compound  symmetry  method  DOS within ~0.4 eV of EF [states/eV per atom]  ΔE vs. 1T structure [meV/atom]
PtSe2  Pa-3  LDA  0.574  166.0